At the r²SCAN level, interstitial C at a high-Σ asymmetric grain boundary in bcc Mo (Σ75, (3 -4 0)/(2 -11 10), 52.2°) (MLIP stability rank 87/140 (rank 1 most stable), solute coverage 0.67 atoms/nm²) (remark: not checked against measurements) shows a segregation energy relative to the most stable bulk Mo site (negative = bound) of -0.60 eV.